Simulation summary

Task: estimate the DFT-r2SCAN result for the (221) surface plane of LiCu3 [Pm-3m].
Answer: surface energy σ 1.38 J/m²

Q: What does DFT-HSE06 give for Ba7SnV16O40(SeO3)8 [Pm]?
A: The calculated band gap E_g is 2.26 eV.

Q: What does DFT-r2SCAN give for lanthanum oxysulfate [C2/c]?
A: The net spin moment is 0.00 μB per atom.

Task: estimate the DFT-r2SCAN result for CaPd9Hg2 [I4/mmm].
Answer: bulk modulus B 138 GPa